Q: What does r2SCAN ΔSCF on r2SCAN+rVV10 geometries give for a surface Hf atom (bonded to 7 O and H; 2.0 Å below the adsorbate-free surface's top heavy atom) beside intact adsorbed SiH3(NMe2) on hydroxylated monoclinic HfO2(-111), with 2.3 terminal OH and 2.3 bridging OH per nm² (coverage 0.76 per nm²) (remark: its lab check passed, but had no case like this; less sure for a transition metal in a compound)?
A: The Hf 4f7/2 CLS relative to the substrate component is 0.12 eV, the Hf 4f7/2 BE shift from the substrate line (initial-state part only) is 0.12 eV and the final-state term of ΔEB(Hf 4f7/2) relative to the substrate peak is 0.00 eV.